tetragonal Gd2CaTe4 (space group I-42d), temperature: 300
functional: Boltzmann equation in r2SCAN
remark: without scattering by spins
directionally averaged lattice thermal conductivity κL at 300 K from the r2SCAN phonon BTE: 0.47 W/mK
minimum over directions of the lattice thermal conductivity κl at 300 K from r2SCAN Boltzmann transport: 0.45 W/mK
lattice thermal conductivity anisotropy ratio κ_max/κ_min at 300 K (BTE, r2SCAN): 1.08

tetragonal BeCu2GeSe4 (space group I-4), temperature: 300
functional: Boltzmann equation in r2SCAN
directionally averaged lattice thermal conductivity κL at 300 K from the r2SCAN phonon BTE: 7.65 W/mK
minimum over directions of the lattice thermal conductivity κl at 300 K from r2SCAN Boltzmann transport: 7.62 W/mK
lattice thermal conductivity anisotropy ratio κ_max/κ_min at 300 K (BTE, r2SCAN): 1.01
mean relative spectral width of the phonon modes at 300 K from Boltzmann transport theory at the r²SCAN level: 1.60 %
off-diagonal share of the lattice thermal conductivity at 300 K from r2SCAN Boltzmann transport: 1.40 %

rhombohedral AlGaO3 (space group R-3), temperature: 300, grain: 20
functional: Boltzmann equation in r2SCAN
directionally averaged lattice thermal conductivity κL at 300 K from the r2SCAN phonon BTE: 15.92 W/mK
minimum over directions of the lattice thermal conductivity κl at 300 K from r2SCAN Boltzmann transport: 15.14 W/mK
lattice thermal conductivity anisotropy ratio κ_max/κ_min at 300 K (BTE, r2SCAN): 1.15
mean relative spectral width of the phonon modes at 300 K from Boltzmann transport theory at the r²SCAN level: 1.26 %
off-diagonal share of the lattice thermal conductivity at 300 K from r2SCAN Boltzmann transport: 2.87 %
average lattice thermal conductivity at 300 K for a grain size of 20 nm (r2SCAN): 5.67 W/mK

orthorhombic AlCdSbTe (space group Pmn2_1), temperature: 300
functional: Boltzmann equation in r2SCAN+rVV10
directionally averaged lattice thermal conductivity κL at 300 K from the r2SCAN phonon BTE: 5.33 W/mK
lowest directional κL at 300 K (r2SCAN+vdW): 4.29 W/mK
lattice thermal conductivity anisotropy ratio κ_max/κ_min at 300 K (BTE, r2SCAN): 1.53
mean relative spectral width of the phonon modes at 300 K from Boltzmann transport theory at the r²SCAN level: 1.18 %
off-diagonal share of the lattice thermal conductivity at 300 K from r2SCAN Boltzmann transport: 0.83 %